Task: estimate the r2SCAN meta-GGA result for KSmPdO3 [C2/m, No. 12].
Answer: ωLO,max 748 cm-1

Task: estimate the r²SCAN and r²SCAN+rVV10 result for Ca3Sb2 [P-3m1].
Answer: ωLO,max 224 cm-1

Q: What does r²SCAN and r²SCAN+rVV10 give for BiGaAl2S6 [C2/c, No. 15]?
A: The ωLO,max is 555 cm-1.

Task: estimate the r²SCAN and r²SCAN+rVV10 result for C14H20Cl2N2Na2O7S2 [C2, No. 5].
Answer: ωLO,max 3689 cm-1

Task: estimate the r²SCAN+U and HSE06 result for MnF3 [C2/c, No. 15].
Answer: ωLO,max 718 cm-1

Q: What does r2SCAN meta-GGA give for BiCu3S3 [P2_12_12_1, No. 19]?
A: The ωLO,max is 346 cm-1.

Task: estimate the r2SCAN meta-GGA result for La2Ti2O5Se2 [C2/m, No. 12].
Answer: ωLO,max 1014 cm-1

Task: estimate the PBEsol+U result for Sc2CrVO6 [R3, No. 146].
Answer: ωLO,max 697 cm-1

Task: estimate the r2SCAN meta-GGA result for monoclinic ZnMoO4.
Answer: ωLO,max 899 cm-1

Task: estimate the r2SCAN meta-GGA result for IrSe2 [Pnma].
Answer: ωLO,max 283 cm-1

Task: estimate the r2SCAN meta-GGA result for MgAlON [Pca2_1, No. 29].
Answer: ωLO,max 879 cm-1

Task: estimate the r²SCAN and r²SCAN+rVV10 result for BaSe2S [P-421m].
Answer: ωLO,max 365 cm-1